crystal  space group  system  functional  electron affinity χ [eV]
Pb2CdSeTe2(11-20)  P3m1, #156  t_film = 6.6 Å  WC  4.18
MnPd2O6  P-31m, #162  2D sheet, 1 monolayer  DFT-LDA  6.78
Cd5SSe4(100)  I-4, #82  t_film = 19.1 Å  HSE06 hybrid DFT  4.87
MgSnCoF6(11-20)  P312, #149  t_film = 5.3 Å  DFT (PBEsol)  4.63